Relaxed structures from a DFT study of a free-standing 2.93 nm thick (100) film of TiSi (Pnma); 36 atomic layers, both faces Ti-terminated and cut 0.86 Å above the next Si layer

They can include metastable forms, forms that only their symmetry keeps from distorting, and reference structures, such as a clean host or a free molecule. Many lattices were held, and may come from another functional.

A film (18 Si and 18 Ti atoms), relaxed in PBEsol:
36
Lattice="3.633 0 0 0 4.9922 0 0 0 43.3" pbc="T T F"
Ti 2.725 3.061 7.974
Si 2.725 0.628 8.293
Si 0.908 4.308 9.065
Ti 0.908 1.88 9.89
Ti 2.725 4.348 10.86
Si 2.725 1.78 11.693
Si 0.908 3.222 12.273
Ti 0.908 0.642 13.115
Ti 2.725 3.148 14.083
Si 2.725 0.734 14.918
Si 0.908 4.272 15.495
Ti 0.908 1.859 16.336
Ti 2.725 4.355 17.301
Si 2.725 1.773 18.141
Si 0.908 3.23 18.715
Ti 0.908 0.648 19.556
Ti 2.725 3.14 20.522
Si 2.725 0.728 21.364
Si 0.908 4.264 21.936
Ti 0.908 1.852 22.778
Ti 2.725 4.345 23.744
Si 2.725 1.762 24.585
Si 0.908 3.219 25.159
Ti 0.908 0.638 25.999
Ti 2.725 3.133 26.964
Si 2.725 0.72 27.805
Si 0.908 4.259 28.382
Ti 0.908 1.844 29.217
Ti 2.725 4.35 30.185
Si 2.725 1.771 31.027
Si 0.908 3.213 31.607
Ti 0.908 0.644 32.44
Ti 2.725 3.113 33.41
Si 2.725 0.685 34.235
Si 0.908 4.365 35.007
Ti 0.908 1.931 35.326

A film (18 Si and 18 Ti atoms), relaxed in r2SCAN:
36
Lattice="3.633 0 0 0 4.9922 0 0 0 43.3" pbc="T T F"
Ti 2.725 3.061 7.856
Si 2.725 0.629 8.18
Si 0.908 4.319 8.95
Ti 0.908 1.886 9.795
Ti 2.725 4.347 10.764
Si 2.725 1.783 11.615
Si 0.908 3.215 12.195
Ti 0.908 0.639 13.052
Ti 2.725 3.142 14.021
Si 2.725 0.724 14.871
Si 0.908 4.275 15.446
Ti 0.908 1.858 16.299
Ti 2.725 4.355 17.266
Si 2.725 1.777 18.119
Si 0.908 3.22 18.692
Ti 0.908 0.643 19.544
Ti 2.725 3.137 20.511
Si 2.725 0.721 21.364
Si 0.908 4.271 21.936
Ti 0.908 1.856 22.789
Ti 2.725 4.349 23.756
Si 2.725 1.772 24.608
Si 0.908 3.215 25.181
Ti 0.908 0.637 26.034
Ti 2.725 3.134 27.001
Si 2.725 0.717 27.854
Si 0.908 4.268 28.429
Ti 0.908 1.85 29.279
Ti 2.725 4.353 30.248
Si 2.725 1.777 31.105
Si 0.908 3.209 31.685
Ti 0.908 0.645 32.536
Ti 2.725 3.106 33.505
Si 2.725 0.674 34.35
Si 0.908 4.363 35.12
Ti 0.908 1.931 35.444
